First-principles data

formula, symmetry, case, functional, remark, result
BaVN₂(021) slab, Cmce, "VN₂-terminated, with BaV beneath, from the bulk band edges", HSE, -, VBM depth below vacuum 3.09 eV
NaBa₄Sb₃O₁₂, Im3̄m, "silicon-on-antimony substitution (Si_{Sb}), in the growth that favours it most", r2SCAN with HSE06 band edges, further charges may be stable, "formation energy (charge +1, Fermi level at VBM) 1.73 eV; formation energy (charge 0, Fermi level at VBM) 2.36 eV; formation energy (charge -1, Fermi level at VBM) 3.74 eV"
Cu2ZnSnSeS3, P1, "F on S's site, site 1a at 0.86 0.87 0.23, in the growth that favours it most", r2SCAN with HSE06 band edges, further charges may be stable, "formation energy (charge +1, Fermi level at VBM) 0.67 eV; formation energy (charge 0, Fermi level at VBM) 1.50 eV; formation energy (charge -1, Fermi level at VBM) 2.20 eV; formation energy (charge -2, Fermi level at VBM) 4.17 eV"
C5H8O5Zn, P21/c, "(100) surface, ending in H over H", r2SCAN+rVV10, -, E_surf 0.11 J/m²
Al₀.₆₂₅Ti₀.₃₇₅N, P6₃mc, randomly substituted solid solution, r²SCAN, -, atomic volume 10.9 Å^3/atom
Y₂Hf₂O₅Se₂, I4/mmm, "selenium vacancy (V_{Se}), in the growth that favours it most", r2SCAN with HSE06 band edges, further charges may be stable, "formation energy (charge +2, Fermi level at VBM) -1.87 eV; formation energy (charge +1, Fermi level at VBM) -0.40 eV; formation energy (charge 0, Fermi level at VBM) 1.71 eV"
Ag₂GeTe₂S, Cmc2₁, fluorine-on-tellurium substitution (F_{Te}), HSE, -, trap level E_t − E_v (1+/1-) 0.41 eV; trap depth E_c − E_t (1+/1-) 0.28 eV
Pt3Al, Pm-3m, "(111) surface, ending in Pt3Al over Pt3Al", r²SCAN, -, work function Φ 5.09 eV